Computed values

| Compound | Symmetry | Case | Theory | Remark | Result |
|---|---|---|---|---|---|
| InAl3P3As | Amm2 | C substituting for P (next to 3 Al and 1 In), 1 in 12 | r²SCAN | - | unit-cell parameter a 3.875 Å; b-axis length 7.938 Å; length of lattice vector c 11.23 Å; ⟨d⟩ from the doped site to its 4 NNs 2.056 Å; relative change in volume per atom -3.311 % |
| LaCoC | P4_2/mmc | neutral carbon vacancy defect, 24-atom cell, from the pure elements | r²SCAN | - | formation energy 0.96 eV |
| Sr2CoZnO2Se2 | Cm | - | GGA-PBEsol | - | maximum site-projected spin moment 1.929 μ_B |
| (11-20)-oriented BaZnGa surface | P6_3/mmc | 10.9 Å film | rev-vdW-DF2 | - | mean density of states in a window of roughly ±0.2 eV centred on E_F 0.933 states/eV per atom |
| (0001)-oriented D024 TiPt3 surface | - | 6.7 Å film | PET-OMat-S (machine-learned potential) | - | surface energy 1.72 J m-2 |
| Al5PSb4 | Cm | S substituting for P, 1 in 5 | r²SCAN+rVV10 | - | substitutional energy 0.25 eV |
| Hf4Ni7PdSn4 | P-43m | - | GGA-PBEsol | - | bulk modulus B_0 170 GPa |
| KMnF2Cl2 | C2/m | neutral fluorine vacancy defect, 24-atom cell | DD-RSH-CAM | not the ground state | calculated max. energy gap near E_F 4.865 eV; calculated HOMO-LUMO gap 4.865 eV; total spin moment per cell 17 μ_B; maximum site-projected spin moment 4.300 μ_B |
| MgPt6Pd | Fm-3m | neutral antisite platinum on the palladium sublattice, 32-atom cell, from the pure elements | GGA-PBEsol | - | formation energy 0.02 eV |
| (110)-oriented Tl4ZrTe4 surface | C2/m | 4.0 Å film | HSE | - | average nearest-neighbor distance 2.962 Å; extent of the slab's atomic coordinates along the surface normal 3.824 Å; shortest interatomic distance d_min 2.818 Å |
| (100)-oriented Fe3Pt2Ni surface | C2/m | 12.8 Å film | r²SCAN+rVV10 | - | work function 5.03 eV |
| Sc5Rh2Au | Fmmm | neutral Sc vacancy (9-fold site), 32-atom cell | r²SCAN | - | mean density of states in a window of roughly ±0.4 eV centred on E_F 0.825 states/eV per atom |
| (100)-oriented B3N2As surface | I-4m2 | 8.5 Å film | PBEsol+D3(BJ) | doubtful: it includes the strain energy of another functional's geometry | surface energy 0.91 J m-2 |
| BaIn3Bi2 | C2/m | (110) surface, 15.9 Å film | HSE | - | calculated energy band gap 0.00 eV |
| Ti2GaN MAX phase | - | - | GAM | - | mean density of states in a window of roughly ±0.4 eV centred on E_F 0.442 states/eV per atom |
| A15 Nb3Au | - | lead substituting for niobium, 1 in 24 | GGA-PBEsol | - | mean density of states in a window of roughly ±0.4 eV centred on E_F 1.067 states/eV per atom |
| (110)-oriented Fe3PtPd2 surface | Pmmm | 4.3 Å film | BEEF-vdW | - | mean density of states in a window of roughly ±0.2 eV centred on E_F 0.857 states/eV per atom; maximum site-projected spin moment 3.006 μ_B |
| (11-20)-oriented CaMg2AsSb surface | P3m1 | 11.2 Å film | HSEsol | - | ionisation energy 4.74 eV |
| WO3 | P4/nmm | Ir substituting for W, 1 in 8 | GGA-PBEsol | doubtful: the moment doesn't fit the electron count, so bands are partly filled on this k-mesh | total spin moment per cell 1.445 μ_B; maximum site-projected spin moment 0.564 μ_B |
| (100)-oriented ordered Mg0.4Zn0.6S surface | Imm2 | 7.7 Å film | rMS-RPBEl | - | electron affinity 2.85 eV |
| YCo2Si2 | I4/mmm | (100) surface, 3.8 Å film | r²SCAN | - | mean density of states in a window of roughly ±0.2 eV centred on E_F 0.868 states/eV per atom |
| Nb6SnGeC2 | Amm2 | - | PET-OMat-S (machine-learned potential) | - | ΔH_f -0.47 eV/atom |
| ordered In0.5Ga0.5Te | - | nickel substituting for indium in a sheet, 1 in 9 | HSE | doubtful | calculated max. energy gap near E_F 0.462 eV; calculated HOMO-LUMO gap 0.462 eV; total spin moment per cell 3 μ_B |
| Cu2In3 | P-3m1 | Sn substituting for In (11-fold site), 1 in 18 | r²SCAN | - | unit-cell parameter a 4.493 Å; length of lattice vector c 5.543 Å; ⟨d⟩ from the doped site to its 11 NNs 3.008 Å; relative change in volume per atom 0.652 % |